Computed values

Task: estimate the HSE result for Li3AuS2 (P42/mcm).
Answer: calculated smallest direct gap 3.22 eV